Calculated properties

According to r²SCAN, from the optical spectrum, LuSr2S3 [P-3m1, #164] has a Drude plasma frequency of 3.35 eV.
At the r²SCAN, from the optical spectrum level, Zr3As2Se2 [R-3m, #166] shows a Drude plasma frequency of 2.85 eV.
At the r²SCAN, from the optical spectrum level, PtY4S2 [Cmcm, #63] shows a Drude plasma frequency of 2.55 eV.
According to r²SCAN, from the optical spectrum, Zn4Ni15As [P4/mmm, #123] has a Drude plasma frequency of 3.60 eV.
According to r²SCAN+rVV10, from the optical spectrum, CsCl-type YSb [Pm-3m] has a Drude plasma frequency of 3.79 eV.
According to r²SCAN+rVV10, from the optical spectrum, SnInS2 [P4/mmm, #123] has a Drude plasma frequency of 4.12 eV.
According to r²SCAN, from the optical spectrum, Zr6YN8 [Fm-3m, #225] has a Drude plasma frequency of 4.97 eV.
According to r²SCAN, from the optical spectrum, HfLiS2 [P63/mmc, #194] (wavelength: 633, thickness: 10) has a Drude plasma frequency of 2.93 eV.
At the r²SCAN, from the optical spectrum level, GaNiMg2 [F-43m, #216] shows a Drude plasma frequency of 6.30 eV.
At the r²SCAN, from the optical spectrum level, Pd2Ga [Pnma] shows a Drude plasma frequency of 4.83 eV.
According to r²SCAN+rVV10, from the optical spectrum, Ag4Ba4Li2K2Po3Te9 [Pmm2, #25] (wavelength: 633, thickness: 10) has a Drude plasma frequency of 4.27 eV.
At the r²SCAN, from the optical spectrum level, Cu3Mg [Pm-3m, #221] shows a Drude plasma frequency of 8.83 eV.